Task: estimate the LDA result for the Co<sub>Al</sub> defect (6-fold site) in mullite-type Bi<sub>2</sub>Al<sub>4</sub>O<sub>9</sub> (1 in 8) (remark: doubtful: it includes the strain energy of another functional's geometry).
Answer: substitution energy E<sub>sub</sub> 5.5 eV

Task: estimate the AM05 result for a neutral Si-on-Ge antisite (6-fold site) in SnGe3Si2N8 [C2/m] (28-atom cell, from the pure elements) (remark: doubtful: it includes the strain energy of another functional's geometry).
Answer: formation enthalpy -2.7 eV